r²SCAN predicts that TiSiC2 (R3m) (-1% (0001) biaxial strain) has a lattice strain Δd/d_0 of the (0001) planes of 0.489 %.

r²SCAN gives GeSn6C (P3m1) (-1.2% biaxial strain in the (0001) plane) a lattice strain Δd/d_0 of the (0001) planes of 0.592 %.